Computed values

When an In atom (bonded to 5 O; 3.53 Å from the defect) at an O vacancy holding two H (charge 0; as two H on metals; the missing O was bonded to 2 In and 1 Zn; nearest metals In at 2.0 Å, In at 2.4 Å, Zn at 3.2 Å, Ga at 3.3 Å and Ga at 3.6 Å) in amorphous InGaZnO4 is calculated with HSE06 on r²SCAN geometries (remark: such values missed their lab check, which had only other elements; a learned potential made the glass), the C_Q (e²qQ/h) of ¹¹⁵In is 257 MHz.